Task: estimate the transition-state theory on rev-vdW-DF2//r2SCAN+rVV10 result for bis(1-dimethylamino-2-propoxo)nickel adsorbed on pristine Ru(0001) (1.57 nm² cell) (remark: this method missed its lab check on desorption; the adsorbed molecule has a nearly broken bond).
Answer: Arrhenius activation energy of molecular desorption (250 °C) 2.78 eV, log10 of the rate constant of molecular desorption in s⁻¹ (150 °C) -14.7, log10 of the rate constant of molecular desorption in s⁻¹ (250 °C) -8.3, log10 of the rate constant of molecular desorption in s⁻¹ (350 °C) -4.0 and log10 of the rate constant of molecular desorption in s⁻¹ (450 °C) -1.0